Task: estimate the HSE06+D3 result for Ir4Se3SF4 (space group R3m).
Answer: ρ 9.038 g/cm^3, mean nearest-neighbour (NN) spacing 2.286 Å, cell parameter a 6.847 Å, unit-cell parameter c 15.12 Å, average distance from S to its 3 nearest neighbors 2.242 Å and average distance from Se to its 3 nearest neighbors 2.357 Å

Q: What does HSE06 give for VZn3 (space group Cmcm)?
A: The magnetic moment is 0.4 μ_B/atom.

Q: What does LAK give for La3AlC (space group Pm-3m)?
A: The calculated Eg is 0.0 eV.

Q: What does PBEsol give for Ga4P2AsSb (space group P3m1) (cell parameters taken from Al4P2AsSb) (remark: without LO-TO splitting)?
A: The top zone-centre optical mode is 349 cm^-1.